C14H11ClN4O2S (P-1); r2SCAN with spin–orbit coupling; valence spin splitting: 0.00 meV; valence spin splitting coefficient α: 0.00 eV Å; conduction spin splitting: 0.00 meV; conduction spin splitting coefficient α: 0.00 eV Å